Calculated properties

TaWO5 (space group Pba2, no. 32); r2SCAN+U; maximum local magnetic moment 0.36 μ_B; μ_0M_s 0.00 T; min(E_non-FM) − E_FM -28 meV per magnetic atom
Mn3RuGaSb5 (space group P3m1, no. 156); r2SCAN+rVV10 (remark: the magnetic order is undecided); maximum local magnetic moment 3.94 μ_B; μ_0M_s 0.60 T; unsigned degree of spin polarisation at E_F 3 %; min(E_non-FM) − E_FM 0.0 meV per magnetic atom
V3Mn4Ga (space group P4/mmm); r2SCAN meta-GGA; maximum local magnetic moment 2.96 μ_B; μ_0M_s 0.45 T; unsigned degree of spin polarisation at E_F 56 %
Ti7MnAl24 (space group P4/mmm, no. 123); r2SCAN meta-GGA; maximum local magnetic moment 3.11 μ_B; μ_0M_s 0.00 T; unsigned degree of spin polarisation at E_F 0.00 %; min(E_non-FM) − E_FM -27 meV per magnetic atom
Ti2SeS2 (space group C2/m); r2SCAN+rVV10; maximum local magnetic moment 0.39 μ_B; μ_0M_s 0.01 T; unsigned degree of spin polarisation at E_F 18 %; min(E_non-FM) − E_FM -7 meV per magnetic atom
Co4CuC4 (space group P-3m1); r2SCAN meta-GGA (remark: the magnetic order is undecided); maximum local magnetic moment 1.95 μ_B; μ_0M_s 0.00 T; unsigned degree of spin polarisation at E_F 0.00 %; min(E_non-FM) − E_FM 0.0 meV per magnetic atom
Cu(OH)Br (space group P21/c, no. 14); HSE06+D3; maximum local magnetic moment 0.73 μ_B; μ_0M_s 0.00 T; min(E_non-FM) − E_FM -9 meV per magnetic atom
MoCrB4 (space group R-3m, no. 166); r2SCAN meta-GGA; maximum local magnetic moment 2.16 μ_B; μ_0M_s 0.00 T; unsigned degree of spin polarisation at E_F 0.00 %; min(E_non-FM) − E_FM -13 meV per magnetic atom
Ti8VCo (space group P4/m, no. 83); r2SCAN meta-GGA; maximum local magnetic moment 2.12 μ_B; μ_0M_s 0.00 T; unsigned degree of spin polarisation at E_F 3 %; min(E_non-FM) − E_FM -84 meV per magnetic atom
Mn2GeTaSe6 (space group Pm); r2SCAN+rVV10; maximum local magnetic moment 4.29 μ_B; μ_0M_s 0.00 T; unsigned degree of spin polarisation at E_F 0.00 %; min(E_non-FM) − E_FM -162 meV per magnetic atom
Ta2Cr3Pd7 (space group P-3m1, no. 164); r2SCAN meta-GGA; maximum local magnetic moment 3.33 μ_B; μ_0M_s 0.00 T; unsigned degree of spin polarisation at E_F 0.00 %; min(E_non-FM) − E_FM -208 meV per magnetic atom
V4MnNiIrSn (space group Pmmm, no. 47); r2SCAN meta-GGA; maximum local magnetic moment 3.19 μ_B; μ_0M_s 0.21 T; unsigned degree of spin polarisation at E_F 61 %
CrRh3O6 (space group Pc, no. 7); r2SCAN+U; maximum local magnetic moment 2.40 μ_B; μ_0M_s 0.00 T; min(E_non-FM) − E_FM -3 meV per magnetic atom
GdZrO4 (space group P-1); r2SCAN meta-GGA (remark: the magnetic order is undecided); maximum local magnetic moment 6.88 μ_B; μ_0M_s 0.05 T; min(E_non-FM) − E_FM -4 meV per magnetic atom
MgMnScO4 (space group P2/m, no. 10); r2SCAN+U; maximum local magnetic moment 3.23 μ_B; μ_0M_s 0.00 T; min(E_non-FM) − E_FM -55 meV per magnetic atom
ErFe3N4 (space group Amm2); r2SCAN meta-GGA (remark: 4f moments left out); maximum local magnetic moment 3.23 μ_B; μ_0M_s 0.00 T; unsigned degree of spin polarisation at E_F 0.00 %
VSnAs2 (space group Pmmn, no. 59); r2SCAN+rVV10; maximum local magnetic moment 1.87 μ_B; μ_0M_s 0.00 T; unsigned degree of spin polarisation at E_F 0.00 %; min(E_non-FM) − E_FM -104 meV per magnetic atom
CaTiVCoCu (space group Imm2); r2SCAN meta-GGA; maximum local magnetic moment 1.59 μ_B; μ_0M_s 0.11 T; unsigned degree of spin polarisation at E_F 7 %
gadolinium zirconate (Gd2Zr2O7) (space group Fd-3m, no. 227); r2SCAN meta-GGA; maximum local magnetic moment 6.86 μ_B; μ_0M_s 0.00 T; min(E_non-FM) − E_FM -2 meV per magnetic atom
VMo2S4 (space group C2/m); r2SCAN meta-GGA; maximum local magnetic moment 2.12 μ_B; μ_0M_s 0.00 T; min(E_non-FM) − E_FM -177 meV per magnetic atom
cobaltic fluoride (CoF3) (space group Pnma, no. 62); r2SCAN+U; maximum local magnetic moment 3.10 μ_B; μ_0M_s 0.00 T; min(E_non-FM) − E_FM -138 meV per magnetic atom; vs measured: CoF3 (rhombohedral VF3 type, R-3c): ordered moment 4.4 μB (for Co, neutron diffraction)
BaN4 (space group Fmmm); r2SCAN meta-GGA; maximum local magnetic moment 0.14 μ_B; μ_0M_s 0.00 T; unsigned degree of spin polarisation at E_F 0.00 %; min(E_non-FM) − E_FM -19.9 meV per magnetic atom
RbAg2F4 (space group P21/m, no. 11); r2SCAN meta-GGA (remark: the magnetic order is undecided); maximum local magnetic moment 0.31 μ_B; μ_0M_s 0.10 T; unsigned degree of spin polarisation at E_F 61 %; min(E_non-FM) − E_FM 1 meV per magnetic atom
SrMn2Ge (space group P4/nmm); r2SCAN meta-GGA; maximum local magnetic moment 4.03 μ_B; μ_0M_s 0.06 T; unsigned degree of spin polarisation at E_F 0.00 %; min(E_non-FM) − E_FM -254 meV per magnetic atom